DFT results

a free-standing (001) film of 6 cation layers cut from polar orthorhombic (Pca21) Hf0.5Zr0.5O2, polar axis c, Hf and Zr in alternate planes, 1×2 cell, with 2 × (OH⁻ added on the positive face and H⁺ added on the negative face), doped with 1 Ti for Hf per 53 Å² cell, dopants in the outermost cation layer at the polarization's positive face | PBEsol on r2SCAN+rVV10 geometries (remark: the same calculation in r2SCAN+rVV10 missed its lab check) | segregation energy, E(Ti at this site) − E(Ti at film center): -0.880 eV per Ti
Pca2_1 ZrO2 (100) slab in vacuum (6 cation layers), polar axis c, 1×2 cell, bare, doped with 1 Ti for Zr per 51 Å² cell, dopants in the second cation layer | PBEsol on r2SCAN+rVV10 geometries (remark: the same calculation in r2SCAN+rVV10 missed its lab check; the doped film is only metastable; includes the doped film's leaving its phase with the dopants in the middle) | segregation energy, E(Ti at this site) − E(Ti at film center): 0.467 eV per Ti